Computed values

Compound & Space group & Case & Functional & Remark & 50% accumulation frequency of the lattice thermal conductivity [THz] & Phonon mean free path (MFP) at which cumulative κ reaches 50% of the total [nm] \\
\hline
diamond cubic Si & Fd-3m & interstitial Pt, neutral, 1e20 defects/cm³, 300 K, relaxation-time approximation & r2SCAN + T-matrix and Boltzmann transport & this method missed its lab check; rough, as an atom is too loosely held to be harmonic & 3.2 & 73 \\